Simulation summary

crystal  space group  case  theory  result
Al₂Ga₃P₄Sb  Imm2, no. 44  +4.5% biaxial strain in the (001) plane, other dimensions held  OFR2  hole effective mass m_h* harmonically averaged over directions 0.210 m_0
Mg₄KPAs₂  P4/mmm, no. 123  at 1 GPa  DFT (r2SCAN)  average volume per atom 23.9 Å³/atom
Cd3Zn5S6Te2  P3m1  +1.6% biaxial strain in the (0001) plane, other dimensions held  DFT (r2SCAN)  ΔE vs. the undeformed cell 5.189 meV per atom; mean in-plane stress σ_∥ (positive = tensile) 2.095 GPa
Ge₆H₁₂N₃OP  R3m, no. 160  -  HISS+SOC  computed E_g^dir 4.356 eV
Li2CdSiSe3Te  Cm  -  PBEsol+U  average volume per atom 24.9 Å³/atom
Mn3Ag2  I4/mmm  -  HISS  electronic density of states near the Fermi level (within about 0.2 eV) 0.352 states/eV per atom; spin polarisation in the vicinity of the Fermi level -30.82 %; largest on-site spin moment 4.593 μB
GeZnSi₂O₆  P3m1, no. 156  -  DFT-PBEsol  heat of formation -1.65 eV/atom
Nb6MnIn  Pm-3  -  PET-OMat-S (machine-learned potential)  heat of formation 0.06 eV/atom